First-principles data

α-cristobalite SiO2(101) with 4.9 single silanols per nm², band of the umbrella of CH3 bonded to Si (3 modes per cell) at the reacting site before the step O-SiMe3* + SiCl4 → O-SiCl3* + SiMe3Cl (earlier: SiMe3(NMe2) binds at O-H and loses NMe2 as HNMe2), 1.6 nm² cell by HSE06-D3(BJ) (remark: not checked against measurements) → infrared intensity (per cell, field normal to the surface) 21 km/mol
H/Si₀.₅Ge₀.₅(100)-(2×1) with two H per dimer (one on each atom), band of the wag of CH2 bonded to C and N (3 modes per cell) at the reacting site after the step Si-H* + Hf(NEtMe)4 → Si-Hf(NEtMe)3* + HNEtMe, computational cell 1.2 nm² in area by rev-vdW-DF2 (remark: not checked against measurements; one random arrangement of the alloy; the product may have lower forms) → infrared intensity (per cell, field normal to the surface) 6.6 km/mol
amorphous HfO₂ with 6.7 OH/nm², band of the Hf-O stretch of O bonded to Hf and Mo (the lower in wavenumber of 2 such; one mode per cell) at the reacting site after the step O-H* + MoO2Cl2 → O-MoO2Cl* + HCl, computational cell 1.2 nm² in area by DFT-PBEsol (remark: not checked against measurements; one small patch, and a learned potential made the glass; the product may have lower forms) → infrared intensity (per cell, field normal to the surface) 41 km/mol
Ru(0001) with no preadsorbed species, band of the C-C stretch of CH bonded to two C, Pt and Ru (mixed with the bend of CH bonded to two C, Pt and Ru; C-C stretch of C bonded to three C and Pt; the higher in wavenumber of 2 such; one mode per cell) at the reacting site after the step Pt(MeCp)Me3 → C9H15Pt* + H* (Pt(MeCp)Me3 dissociates at a C-H bond of the ring's methyl), computational cell 1.0 nm² in area by rev-vdW-DF2 (remark: not checked against measurements; the product may have lower forms) → infrared intensity (per cell, field normal to the surface) 2.3 km/mol